Calculated properties

compound	symmetry	method	remark	result	experiment
GdLuFe4	R-3m	r²SCAN	-	net magnetization 0.07 μ_B/atom	-
TlPt2S3	P-3m1	HSE06 with spin-orbit coupling	-	minimum direct gap minus fundamental gap from HSE06 with spin-orbit coupling 0.16 eV; SOC-induced band gap narrowing (HSE06) 0.08 eV	-
KNaHfO3	C2/c	r²SCAN	-	shear modulus 25.4 GPa; Young's modulus 66 GPa	-
MgIn2Te4	I-4	the RPA on the volume (on PBEsol's orbitals)	-	V_0 (RPA) 34.98 Å^3/atom	-
BaCe2ZnS5	I4/mcm	r²SCAN	-	E_f -2.12 eV per atom	-
Na2MgF4	Pbam	HSE	-	calculated band gap E_g 8.84 eV	-
(H3O)Ca(HSO4)3	R3c	evGW0	-	calculated band gap E_g 10.15 eV	-
SrMnCl4	I4_1/a	r2SCAN+U+rVV10	-	net magnetization 0.00 μ_B/atom	-
RbTlCl2F2	Cmcm	HSEsol	-	calculated band gap E_g 3.59 eV	-
RbLiSiN2	Cccm	HSE	-	calculated minimum direct band gap 5.11 eV; density 3.47 g/cm^3	-
Ag2UTcO6	R-3	r²SCAN	-	net magnetization 0.00 μ_B/atom	-
Na2Mn2OSe2	I4/mmm	r²SCAN	-	maximum altermagnetic spin splitting 1.30 eV; avg. altermagnetic splitting ΔE_avg 0.562 eV; altermagnetic (AM) stabilisation energy ΔE = min(E_non-AM) − min(E_AM) 0.3 meV per magnetic atom	-
LiMnScSe3	P6_322	r2SCAN+rVV10	-	max. atomic moment 4.33 μB; volume magnetization μ_0M 0.00 T; lowest energy among non-FM spin configurations, referenced to FM -73 meV per magnetic atom	-
LaBeB	P6_3/mmc	r²SCAN	-	average volume per atom 16.5 Å^3/atom	-
KAuSb	P6_3/mmc	r²SCAN	-	max. atomic moment 0.08 μB; volume magnetization μ_0M 0.03 T; absolute value of the spin polarization at E_F 35 %; lowest energy among non-FM spin configurations, referenced to FM 6 meV per magnetic atom	-
FeReN2	P63/mmc	r²SCAN	-	average volume per atom 9.9 Å^3/atom	-
Na2V2OSe2	I4/mmm	r2SCAN+rVV10	-	net magnetization 0.00 μ_B/atom	-
Pr2NiCoO6	R-3	r²SCAN	4f moments left out	max. atomic moment 1.44 μB; volume magnetization μ_0M 0.31 T; lowest energy among non-FM spin configurations, referenced to FM 40 meV per magnetic atom	-
Co3N	P6_322	r²SCAN	-	net magnetization 0.00 μ_B/atom	-
Ba2Ta4Se5S3	Cm	r2SCAN+rVV10	-	net magnetization 0.00 μ_B/atom	-
KInSn2	P2_12_12_1	HSE	-	calculated band gap E_g 0.60 eV	-
Si3B2C4S	I-4m2	r²SCAN	-	density 3.17 g/cm^3; formation energy with respect to competing phases 76 meV atom⁻¹; energy of cohesion 6.20 eV per atom	-
Nb2VCAs	Cmcm	r²SCAN	-	average volume per atom 14.0 Å^3/atom	-
B2O3	P32	HSE	-	E_f -2.44 eV per atom	B2O3 (α (hexagonal), P3121): formation enthalpy -1272.8 kJ/mol (single crystal)